Simulation summary

1. VSi2 (P6222), interstitial O, most stable site, O taken from O2 gas: r2SCAN+rVV10 on rescaled r2SCAN geometries (remark: not checked against measurements) heat of solution without zero-point correction 0.09 eV, solution energy with zero-point vibrational energy (ZPVE) evaluated at the r2SCAN level 0.15 eV
2. glassy CaMgSi<sub>2</sub>O<sub>6</sub>, one H2O molecule, at one cell's lowest site, centred 0.99 Å from the nearest atom of the undisturbed glass, closest contact H to O 1.41 Å: rev-vdW-DF2 on r2SCAN+rVV10 geometries (remark: not checked against measurements; a learned potential made the glass; bonds of the glass change; for the intact gas, which may also react with the glass) solution energy E<sub>sol</sub> (gas-phase reference, negative = bound) -1.19 eV